First-principles data

Task: estimate the RPBE-D3//r2SCAN+rVV10 result for MoCl₅/a-SiO₂ with 4.1 surface OH groups per nm² (molecularly adsorbed at 0.69 per nm²) (remark: the same calculation in r2SCAN+rVV10 missed its lab check; one small patch, and a learned potential made the glass; the surface is metastable, as it has a lower form).
Answer: adsorption energy, negative when adsorption is favourable -0.81 eV